Computed values

Within r2SCAN meta-GGA, tetragonal ordered PtCd₀.₅Zn₀.₅ (P4/mmm, #123) is found to have an ε_2^inter(0.5 eV) of 12, an ε_2^inter(0.75 eV) of 10, an ε_2^inter(1 eV) of 13, an ε_2^inter(1.25 eV) of 17, an ε_2^inter(1.5 eV) of 18 and an ε_2^inter(2 eV) of 15.
orthorhombic RuSbAs (Pmn2₁, #31) was studied in r2SCAN meta-GGA, where its electron band mass equals 0.74 m₀.
rhombohedral La₃MgZn₄ (R3̄m, #166) was studied in r2SCAN meta-GGA, where its unscreened Drude ħω_p equals 3.13 eV, its smallest principal Drude plasma energy ħω_p equals 2.95 eV, its lowest plasmon energy equals 11.99 eV, its localized surface plasmon resonance quality factor −ε_1/ε_2 at 633 nm equals 0.37, its solar energy absorption of an opaque layer equals 36 % and its visible light transmittance of a 10 nm film equals 23 %.
Within r²SCAN+U, monoclinic Mn₂SnF₈ (C2/m, #12) is found to have an electron effective mass m_n* (density of states) of 0.58 m₀, a conduction band effective density of states N_c at 300 K of 1.1e+19 cm⁻³, an E(next same-spin CB) − E(lowest CB) of 1.59 eV, an effective mass of a hole (m*_h) of 7.3 m₀, a density of states effective mass of holes of 8.5 m₀ and a VB effective density of states at 300 K of 6.2e+20 cm⁻³.
Within r²SCAN+rVV10, monoclinic KOsOBr₄ (C2/m, #12) is found to have a single-crystal elastic constant C11 of 30.2 GPa, a single-crystal elastic constant C12 of 8.1 GPa, a single-crystal elastic constant C13 of 9.3 GPa, a single-crystal elastic constant C22 of 213 GPa, a single-crystal elastic constant C23 of 14.4 GPa and a single-crystal elastic constant C33 of 42.1 GPa.
Within r2SCAN meta-GGA, tetragonal Ba₂MgPtAu (P4/nmm, #129) is found to have a N_5d(E_F) of Ba in states/(eV·Ba atom) of 0.86, a N_5d(E_F) of Pt in states/(eV·Pt atom) of 0.072 and a N_5d(E_F) of Au in states/(eV·Au atom) of 0.046.
monoclinic C₆H₁₂ClCuNO₅ (Cc, #9) was studied in r²SCAN+rVV10, where its single-crystal elastic constant C44 equals 13.9 GPa, its single-crystal elastic constant C55 equals 16.4 GPa, its single-crystal elastic constant C66 equals 8.6 GPa, its single-crystal elastic constant C15 equals 7.9 GPa, its single-crystal elastic constant C25 equals -8.0 GPa and its single-crystal elastic constant C35 equals 0.0 GPa.
orthorhombic FeCo₃ (Imma, #74) was studied in r2SCAN meta-GGA, where its single-crystal elastic constant C44 equals 66.7 GPa, its single-crystal elastic constant C55 equals 154 GPa and its single-crystal elastic constant C66 equals 155 GPa.